Computed values

According to DFT-PBEsol, orthorhombic CdP<sub>2</sub>Sr<sub>2</sub> (#36) (remark: without LO-TO splitting) has a highest phonon wavenumber at q = 0 (without LO–TO splitting) of 265 cm^-1.